Calculated properties

Crystal  Symmetry  Functional  Remark  Calculated band gap [eV]  experiment
Sb3 Te2  P3̄m1, No. 164  r2SCAN  without spin-orbit coupling  0.00  -
Br9 Rb2 Ta3  C2/m, No. 12  HSE06  -  1.83  -
Al1 Ge1 Se3  P3̄1m, No. 162  HSE06  -  2.11  -
wolframite InNbO₄  -  HSE06+D3  -  4.96  -
Ag2 Be1 S4 Si1  I4̄, No. 82  HSE06  -  3.38  -
O5 Te2  P2₁, No. 4  HSE06  -  3.25  -
N2 O1 Si2  Cmc2₁, No. 36  HSE06  -  6.57  -
InO  I4/mmm  r2SCANh  -  1.71  -
ilmenite MgSnO₃  -  HSE06  -  4.51  MgSnO3 (phase not stated): optical gap = 3.38 eV (film, direct allowed, spray-deposited from 1:1 Mg:Sn solution, annealed at 500 C, Tauc plot)
Cu2 S1 Se2 Sn1  Cmc2₁, No. 36  HSE06  -  0.44  -
stibnite Sb2S3  Pnma  G0W0 with spin-orbit coupling  -  1.85  band gap = 1.72 eV (stibnite)
Ga1 O3 Si1  I4₁/a, No. 88  r2SCAN  -  3.74  -